r2SCAN run on SrCaZn4 (Imm2) finished: interband ε2 at 0.5 eV = 75, interband ε2 at 0.75 eV = 57, interband ε2 at 1 eV = 31, interband ε2 at 1.25 eV = 25, interband ε2 at 1.5 eV = 18, interband ε2 at 2 eV = 21
r2SCAN run on Ca2Au3In (Imm2) finished: interband ε2 at 3 eV = 5.3, interband ε2 at 5 eV = 4.9